Q: What does SevenNet-l3i5 (machine-learned potential) give for SnGe4SSe4 in R3m, #160 (ε_[0001] = -1%, uniaxial) (remark: without LO-TO splitting)?
A: The highest-frequency Γ mode without LO–TO splitting is 253 cm^-1.

Task: estimate the DFT-HSE06 result for Cd2AlPN4 in Pmn2_1, #31.
Answer: atomic volume 12 Å3/atom

Q: What does DFT (LDA) give for ScIn2AlN4 in R-3m (+2.4% biaxial strain in the (0001) plane)?
A: The strain energy is 17.74 meV/atom and the mean in-plane normal stress in the tension-positive convention is 10.66 GPa.

Q: What does DFT-r2SCAN give for MgC2 in C2/m, #12 (remark: without LO-TO splitting)?
A: The highest-frequency Γ mode without LO–TO splitting is 1948 cm^-1.

Q: What does SevenNet-0 (machine-learned potential) give for Ti7InN2 in Fm-3m, #225?
A: The formation energy per atom is -0.9 eV per atom.

Q: What does DFT-PBEsol give for RbCsPdC2 in P3m1, #156?
A: The atomic volume is 27 Å3/atom.

Q: What does MACE-MPA-0 (machine-learned potential) give for CaAlGaSe4 in Ama2, #40?
A: The lowest q = 0 optical phonon frequency ν_opt (minus sign if imaginary) is 31.34 cm^-1.

Task: estimate the WC result for Hf2SiO in P6_3/mmc, #194 ((0001) biaxial strain, ε_∥ = +1.5%, ε_⊥ = 0).
Answer: electronic DOS in a window of about ±0.2 eV centered on the Fermi energy 0.316 states/eV per atom